DFT results

HSE06 run on ClCuSb (P-3m1, #164) finished: calculated least direct gap = 1.73 eV
PBEsol run on nickel copper arsenide (Ni7CuAs) (P42/mnm, #136) finished: magnetic moment = 0.2 μB per atom
r2SCAN run on ThAsSe (P21/c) finished: volume = 25 Å³ per atom
r2SCAN fit to orders, Monte Carlo run on RbTl2Cr3Se6 (C2/m) finished: Curie temperature by the fit to orders = 135 K
r2SCAN+rVV10 run on RbTcCl5 (C2/c) finished: magnetic moment = 0.0 μB per atom
PBEsol+DMFT at 600 K with a fixed double counting run on chromium iron silicide (CrFeSi2) (P21, #4), double counting: fixed, kelvin: 600 finished: magnetic ions' share of the states at the poorer edge of the gap by DMFT, taken as 0 if there is no gap or a wide band sets it = 0.0 %
r2SCAN run on gadolinium copper oxide (I4/mmm, #139) finished: bulk modulus = 157 GPa, shear modulus = 69 GPa, Young's modulus = 181 GPa
PBE run on Sc2Ta3C5 (R-3m) finished: shear modulus = 188.3 GPa, Young's modulus = 451 GPa
r2SCAN run on Sr5PdSn4 intermetallic (P-1, #2) finished: formation energy = -0.7 eV per atom
r2SCAN run on Pd15Tl3Bi2 (P4/mmm) finished: formation energy = -0.2 eV per atom
r2SCAN run on barium chromium selenide (BaCrSe2) (Pmmn, #59) finished: formation energy = -1.5 eV per atom
PBE run on Ac2Cl2Ge (P-3m1, #164) finished: formation energy = -1.7 eV per atom
r2SCAN+D4 run on C6N4S6 (P-1) finished: formation energy = 0.3 eV per atom
HSE06 run on lithium lanthanum gold oxide (LiLaAu4O8) (I-4, #82) finished: calculated band gap = 3.1 eV
r2SCAN run on D022 VPt3 (I4/mmm), (001) surface finished: surface energy = 2.0 J/m²
rev-vdW-DF2 run on BrCl5Pt3 (C2, #5) finished: density = 6.55 g/cm³, energy above competing phases = 66 meV/atom
r2SCAN run on sodium zirconium selenide (Na2ZrSe3) (C2/m, #12) finished: shear modulus = 26 GPa, Young's modulus = 64 GPa
r2SCAN run on TiGaGe (I41/amd) finished: formation energy = -0.4 eV per atom
r2SCAN+U run on FeLaMnO6Sr (R3, #146) finished: magnetic moment = 0.8 μB per atom
r2SCANh run on lutetium zinc hafnium oxide (Lu2ZnHfO6) (Pna21, #33) finished: calculated band gap = 5.1 eV
G0W0@r2SCAN, before the exciton run on tetragonal dimagnesium titanate finished: calculated band gap by G0W0, before the exciton = 6.08 eV
r2SCAN+rVV10 run on cesium rubidium oxide (CsRbO) (Pmmn, #59) finished: formation energy = -1.1 eV per atom
PBEsol+U+V (U and V by linear response) run on lithium iron tungsten chloride (LiFeW3Cl12) (P312, #149), element: W finished: largest moment of an atom by PBEsol+U+V = 3.59 μB
PBEsol+DMFT at 600 K, paramagnetic run on lanthanum magnesium cobalt oxide (La2MgCoO6) (P21/c, #14), double counting: following, kelvin: 600 finished: gap of the paramagnet by DMFT = 0.6 eV, paramagnet's largest lasting local moment along one axis by DMFT = 1.0 μB, largest instantaneous local moment along one axis by DMFT = 1.54 μB
HSE06 run on Be3Ga2B2S9 (Cc) finished: calculated band gap = 3.9 eV
PBE run on V2AlB6 (P6/mmm) finished: formation energy = -0.5 eV per atom
r2SCAN run on Zr5NiSn3 intermetallic (P63/mcm, #193) finished: magnetic moment = 0.0 μB per atom
GW (G0W0@r2SCAN) run on lithium vanadium sulfide (Li3VS4) (P-43m, #215), start: r²SCAN finished: calculated band gap = 4.1 eV
PBE run on YNi4Al8 intermetallic (I4/mmm, #139) finished: calculated band gap = 0.0 eV
r2SCAN+rVV10 run on manganese tungsten oxide (Mn2WO6) (P312, #149) finished: volume = 11 Å³ per atom
HSE06 run on cesium phosphide (Cs3P7) (P41, #76) finished: volume = 36 Å³ per atom
PBE run on yttrium manganese telluride (Y3MnTe6) (R3, #146) finished: largest atomic moment = 3.94 μB, magnetisation = 0.14 T, size of the spin polarisation at Fermi level = 95 %, lead of parallel spins over the best other order = 10 meV per magnetic atom